[RPBE] a single Cu adatom at a B step (with a triangular microfacet) of Ir(111): ΔE(terrace → step foot) = -0.499 eV
[GGA-PBEsol] lone rhodium adatom at an A step on Rh(111) whose edge has tin in every second site (remark: the added element's arrangement is assumed): ΔE(terrace → step foot) = -1.285 eV